First-principles data

Pb2InVO6 (#25), biaxially strained by +2% in the (001) plane by rev-vdW-DF2 => V/N 15 Å3/atom
CrSnF6 (#148), keeping the CuSnF6 lattice by PBE => average distance from each atom to its closest neighbor 1.969 angstrom, average distance from the Cr site to its 6 nearest neighbors 1.946 angstrom